According to r2SCAN meta-GGA, Ar migration by the interstitial mechanism in IrSi (Pnma) (on the way Ar takes a site of Si and pushes that atom out, at the highest saddle for diffusion in three dimensions, Ar next to 5 Ir and 4 Si, host Si/Ir displaced off the lattice sites) has a shortest argon-iridium distance of 2.39 angstrom, a shortest argon-silicon distance of 2.65 angstrom, an off-centre distance of argon from the closest ideal silicon site (vacated) of 1.20 angstrom and a separation between the argon atom and the closest vacant iridium lattice site of 1.5 angstrom.